r²SCAN run on (101)-oriented Hf5Te4 surface (#87), t_film = 7.0 Å finished: mean distance to the nearest neighbour = 2.833 Å, distance between the film's outermost nuclei = 5.838 Å, shortest distance between two atoms = 2.769 Å
r²SCAN run on (100)-oriented HfTi2C3 surface (#139), t_film = 9.4 Å finished: mean distance to the nearest neighbour = 2.118 Å, distance between the film's outermost nuclei = 7.933 Å, shortest distance between two atoms = 2.044 Å